DFT results

Si(110) capped by a monolayer of H, one on each topmost Si, etch step (*Si)(*SiH)2SiI + I(g) → (*SiH)2SiI2 + *Si• (I• breaking the Si-Si back bond), surface area of 1.25 nm² per cell / transition-state theory on HSE06-D3(BJ)//r2SCAN+rVV10 with a ωB97M-V cluster correction (remark: r2SCAN+rVV10 missed its lab check on barriers; semilocal DFT tends to lower or remove radicals' barriers; without the halogen atom's spin-orbit coupling) / log10 r (r in s⁻¹ per free site) from the gas phase at 1 Torr, 25 °C -4.6 / log10 r (r in s⁻¹ per free site) from the gas phase at 1 Torr, 250 °C -0.7 / log10 r (r in s⁻¹ per free site) from the gas phase at 1 Torr, 600 °C 1.3
2H-MoTe2 in P63/mmc, interstitial W / DFT-HSE06 (remark: this charge state isn't settled) / nearest-neighbour W–Mo distance, charge state +1 2.59 Å / nearest-neighbour W–Mo distance, charge state 0 2.58 Å / nearest-neighbour W–Mo distance, charge state -2 2.58 Å
Ta2AlC in P6_3/mmc, interstitial germanium atom / DFT-r2SCAN (remark: not checked against measurements) / dissolution energy of Ge, referenced to bulk Ge 2.53 eV
α-quartz SiO2(10-10) with 7.6 vicinal silanols per nm², band of the bend of OH bonded to Si (6 modes per cell) at the reacting site before the step O-H* + HfCl4 → O-HfCl3* + HCl, 1.3 nm² cell / r2SCAN+rVV10 (remark: such values missed their lab check in r2SCAN+rVV10) / intensity-weighted harmonic frequency ΣI_iω_i/ΣI_i 1026 cm-1 / harmonic wavenumber ν̃ of the deuterated analogue (D instead of H) 786 cm-1
GeTe in R3m, polar rhombohedral, shear system (01-1-1)[10-11], other five stress components relaxed / RPBE (remark: the same calculation in r2SCAN missed its lab check; the functionals may not fail in the same way; the crystal gives way abruptly) / τ_ideal (true shear stress, first peak) 0.72 GPa
TiSi in Pnma, niobium replacing silicon / PBEsol on r2SCAN geometries (remark: not checked against measurements) / Nb impurity formation energy, referenced to bulk Nb and bulk Si 3.40 eV
the gas-phase dissociative ionization e⁻ + AsCl2(NiPr2) → AsCl(NiPr2)⁺ + Cl + 2 e⁻ / r2SCAN-D4//ωB97X-D3(BJ) (remark: not checked against measurements) / thermodynamic threshold energy at 0 K 9.84 eV
sapphire (Al2O3), zinc-magnesium pair (Zn_Al–Mg_Al), most stable configuration of each charge state / DFT-HSE06 (remark: the supercell may bias an open shell's anisotropy; not checked against measurements) / rate of change of formation energy with (001) in-plane biaxial tensile strain at charge 0 -226 meV/% / rate of change of the formation energy with uniaxial-stress tensile strain along [100], q = 0, lowest value over orientations -95 meV/% / strain derivative of the defect formation energy for uniaxial stress along [100] (tensile strain positive), charge state 0, maximum over defect orientations -51 meV/%